r²SCAN gives Ag substituting for Cu at the (211) twin boundary of θ-CuAl$_{2}$ (boundary loaded with 1.36 solute atoms per nm²) (remark: may include another fault beside the boundary) a d$_{min}$(Ag-Cu) of 2.47 Å, a d$_{min}$(Ag-Al) of 2.62 Å, an Ag solute Bader net charge of -1.48 e and a solute-induced expansion normal to the boundary (relative to the clean boundary) of 0.08 Å.